First-principles data

GGA-PBEsol gives La2TiFeO6 in R-3, #148 (+1% biaxial strain in the (0001) plane) a magnetization M of 0.40 μ_B/atom.

GGA-PBEsol predicts that RuCo2Si6 in Immm has a formation energy of -0.49 eV per atom.